Simulation summary

Crystal  Space group  System  Functional  Substitution energy [eV]
Ru2Al3  No. 139  iron-on-aluminum substitution (Fe_Al) (next to 6 Al and 8 Ru), site fraction 1/15  GGA-PBEsol  1.61